DFT results

corundum (aluminum oxide), Cl-on-O substitution complexed with an O interstitial (Cl$_\text{O}$–O$_\text{i}$), charge 0, spin 1/2, about C1 symmetry, nucleus: Cl with 4 Al at 2.16 to 2.31 Å, part of the defect, 3.12 Å from the atom with the most spin | DD-PBE0 on HSE06 geometries (remark: this charge is never the stable one) | ³⁵Cl NQCC: 13.2 MHz | atomic spin population (Voronoi partitioning): -0.003 electrons
m-zirconium dioxide, C-on-O substitution complexed with a Cl-on-O substitution (C$_\text{O}$–Cl$_\text{O}$), charge -2, spin 1/2, on the O site with 4 Zr at a mean 2.21 Å and the O site with 3 Zr at a mean 2.09 Å, about C1 symmetry, nucleus: Cl with 3 Zr at 2.41 to 2.64 Å, 2 O at 2.63 to 2.69 Å and 1 C at 2.72 Å, part of the defect, 2.41 Å from the atom with the most spin | DD-PBE0 on HSE06 geometries | ³⁵Cl NQCC: 11.5 MHz | atomic spin population (Voronoi partitioning): 0.015 electrons